First-principles data

diffusion of the pair of substitutional Mg and a vacancy on Si sites along the coincidence interface of tetragonal MoSi2(110) with Ti-terminated TiN(111) (4:9 surface unit cells, twist angle 0.1°, in-plane strain in TiN of 0.9% and 0.6%) was studied in RPBE (remark: the same calculation in r2SCAN missed its lab check; an idealized interface), where its migration energy along [-111] equals 1.95 eV, its in-plane hopping barrier perpendicular to [-111] equals 1.95 eV and its excess migration barrier over bulk for the easiest direction equals 1.17 eV.

A Cl substitutional on C in 4H-SiC (4H phase, 1×10²⁰ cm⁻³ defects on C h sites, charge state -1, without free-carrier scattering, orientationally averaged) was studied in HSE06 (partly with r2SCAN force constants) + T-matrix and Boltzmann transport (remark: the same calculation in r2SCAN missed its lab check on dopants that give free carriers; the defect's scattering is probably a little low; from a small supercell, whose images affect the defect strongly), where its k<sub>L</sub> (T = 300 K, boundary scattering length 20 nm) equals 23.1 W/(m·K), its k<sub>L</sub> (T = 300 K, boundary scattering length 100 nm) equals 47.3 W/(m·K) and its k<sub>L</sub> (T = 300 K, boundary scattering length 1000 nm) equals 96.3 W/(m·K).

Within transition-state theory with Eckart tunneling on PBE0-D3(BJ)//ωB97X-D3(BJ), the gas-phase proton-transfer reaction Pt(CH<sub>3</sub>)<sub>2</sub>(CO)<sub>2</sub> + N<sub>2</sub>H<sub>4</sub> → Pt(NH<sub>2</sub>NH)(CH<sub>3</sub>)(CO)<sub>2</sub> + CH<sub>4</sub> (remark: the same calculation in ωB97M-V missed its lab check on rates) is found to have a log₁₀[k<sub>∞</sub>(100 °C)/(cm³ molec⁻¹ s⁻¹)] of -36.7, a log₁₀[k<sub>∞</sub>(200 °C)/(cm³ molec⁻¹ s⁻¹)] of -32.2, a log₁₀[k<sub>∞</sub>(300 °C)/(cm³ molec⁻¹ s⁻¹)] of -29.1 and a log₁₀[k<sub>∞</sub>(400 °C)/(cm³ molec⁻¹ s⁻¹)] of -26.9.

An O atom (bonded to 3 In and 1 Zn; 3.76 Å from the defect) at an O vacancy (charge +2; the missing O was bonded to 1 In, 1 Ga and 1 Zn; nearest metals In at 2.2 Å, Ga at 2.3 Å, Zn at 2.4 Å, Zn at 3.2 Å and Zn at 3.3 Å) in amorphous In-Ga-Zn oxide (In:Ga:Zn = 1:1:2) was studied in r2SCAN (remark: such values missed their lab check; a learned potential made the glass), where its ¹⁷O quadrupolar coupling constant C_Q equals 3.34 MHz and its quadrupolar asymmetry parameter η<sub>Q</sub> equals 0.47.

Within HISS, As on Zn's site in wurtzite ZnO in P63mc (net spin 1 μB at charge +2 and 0 μB at charge +1) (remark: one charge is never the lowest (negative U); one vibration describes it poorly; such values missed their lab check) is found to have a mean number of phonons emitted (Huang–Rhys factor) on relaxing in charge state +2 from the charge +1 geometry of 32, a ħΩ (charge +2, +2/+1 configuration coordinate) of 45 meV, a mean number of phonons emitted (Huang–Rhys factor) on relaxing in charge state +1 from the charge +2 geometry of 52 and a ħΩ (charge +1, +2/+1 configuration coordinate) of 30 meV.

Within LDA, a rutile TiO<sub>2</sub> supercell (16 formula units) with 1 Pb substituting for Ti and 2 F for O (most stable configuration found, cell and ions fully relaxed, C2 symmetry, ideal rutile axes (a ≤ b)) (remark: the same calculation in r2SCAN+rVV10 missed its lab check; the rutile cell can't hold a distortion that may lower it; undoped rutile TiO2 comes out much too soft) is found to have a soft-mode frequency along the a axis of 65 cm-1, an ω<sub>soft</sub> (E ∥ b) of 65 cm-1 and a frequency of the soft mode polarized along c of 73 cm-1.

the reaction Ru(EtCp)2* → Ru(cyclo[C(CHCH3)CHCHCHCH])(EtCp)* + H* on Ru(0001) precovered with 7.5 CO per nm² (1.59 nm² cell) was studied in harmonic transition-state theory on rev-vdW-DF2 (remark: this method missed its lab check on clean surfaces' barriers; may be too fast, as any rise to the separated fragments isn't counted), where its log10 k<sub>fwd</sub> (s⁻¹) at 200 °C equals 9.1, its log10 k<sub>fwd</sub> (s⁻¹) at 300 °C equals 9.8 and its log10 k<sub>fwd</sub> (s⁻¹) at 400 °C equals 10.3.

the aqueous cleavage of the Si-O bond of Si(SiH3)3-OH (a cluster model of silicon) by F⁻ (3 further explicit waters, etchant at 1 mol/L, associative path) was studied in ωB97M-V/C-PCM//B3LYP-D4 (remark: this method missed its lab check), where its Gibbs free energy of the reactant complex relative to the separated reactants at 25 °C equals 17.5 kJ/mol and its G(product complex) − G(separated reactants) at 25 °C equals 80.8 kJ/mol.

Within HSE06 on r2SCAN geometries, an O atom (bonded to 1 In and 2 Ga; 2.54 Å from the defect) at interstitial H (charge -1; as H on metal; nearest metals Ga at 1.6 Å, Ga at 2.7 Å, Ga at 2.9 Å, Zn at 3.2 Å and Zn at 3.4 Å) in a-InGaZnO (In:Ga:Zn = 1:2:1) (remark: such values missed their lab check; a learned potential made the glass; usually not the lowest form at this charge) is found to have a ¹⁷O quadrupolar coupling constant C_Q of 5.43 MHz.

Within r2SCAN, RhAl in Pm-3m (fully relaxed (110)[1-11] shear deformation) is found to have a normal strain ε<sub>n</sub> across the shear plane at γ = 21% of 3.4 %, a normal strain ε<sub>n</sub> across the shear plane at γ = 24.5% of 4.2 %, a normal strain ε<sub>n</sub> across the shear plane at γ = 28% of 5.0 % and a normal strain ε<sub>n</sub> across the shear plane at γ = 31.5% of 5.7 %.

Within rev-vdW-DF2, inward diffusion of N at the Al-terminated RuAl(100) surface (the most weakly bound atom of an adsorbed layer of 5.6 N atoms/nm² (4 per cell), with the others left on the surface, from its most stable site on the surface to that up to 2.15 Å deep) (remark: not checked against measurements; the saddle leads to a state with another adatom moved) is found to have an overall ΔE‡ (no ZPE correction) of 1.65 eV and a ZPE correction to the activation energy of -0.02 eV.

gaseous Mo(NtBu)2H (name: bis(tert-butylimido)hydridomolybdenum) was studied in G0W0@ωB97X-D3(BJ)//ωB97X-D3(BJ) (remark: not checked against measurements), where its vertical ionization energy from occupied level 19 (counted from the HOMO, degenerate levels as one) equals 22.3 eV, its vertical ionization energy from occupied level 20 (counted from the HOMO, degenerate levels as one) equals 22.7 eV and its vertical ionization energy from occupied level 21 (counted from the HOMO, degenerate levels as one) equals 26.5 eV.

Within transition-state theory on r2SCAN+rVV10, a single tin adatom at an A-type step, with its square microfacet, on Ir(111) (remark: this method missed its lab check on barriers) is found to have a per-path rate constant for hopping along the foot of the step at 25 °C of 150 s⁻¹, a per-path rate constant for hopping along the foot of the step at 100 °C of 18000 s⁻¹, a per-path rate constant for hopping along the foot of the step at 250 °C of 4.4e+06 s⁻¹ and a per-path rate constant for hopping along the foot of the step at 400 °C of 9.1e+07 s⁻¹.

Al<sub>3</sub>Sc in Pm-3m (L1_2, 4 GPa constant pressure, tensile load along [100], other stress components relaxed, stress and strain referenced to the state under pressure) was studied in r2SCAN, where its tensile stress (true) at 1% extension equals 2.11 GPa, its tensile stress (true) at 2.5% extension equals 5.11 GPa, its tensile stress (true) at 5% extension equals 9.61 GPa, its tensile stress (true) at 7.5% extension equals 13.3 GPa, its tensile stress (true) at 10% extension equals 16.1 GPa and its tensile stress (true) at 12.5% extension equals 17.7 GPa.

the third intermediate in the aqueous cleavage of the Si-N bond of Si(NHSiH3)(NH2)2-NH2 (a cluster model of silicon nitride) by OH⁻ with N(CH3)4⁺ (3 further explicit waters, etchant at 1 mol/L, its parts already together, associative path; at this point: adduct) was studied in ωB97M-V/SMD//B3LYP-D4, where its Wiberg bond order (WBO) of the silicon–nitrogen bond to the leaving group equals 0.39, its intrinsic atomic orbital partial charge on the central silicon atom equals 1.71 e, its partial charge on the leaving nitrogen from intrinsic atomic orbital analysis equals -0.78 e and its new-bond Si–O Wiberg index equals 0.57.

Within r2SCAN+rVV10, a short-circuited Pt(111)/wurtzite AlN(0001)/Pt(111) capacitor (8 cation planes thick, fcc Pt strained to fit the film, abrupt single-domain model, with 1 N removed and 1 O added for each outermost cation at its top interface, polarized toward the top interface, planes counted from the interface that the polarization points away from) (remark: not checked against measurements; an electrode reconstructed) is found to have a PDOS of cation plane 7 at the Fermi level of 0.0011 per eV per cation and a PDOS of cation plane 8 at the Fermi level of 0.021 per eV per cation.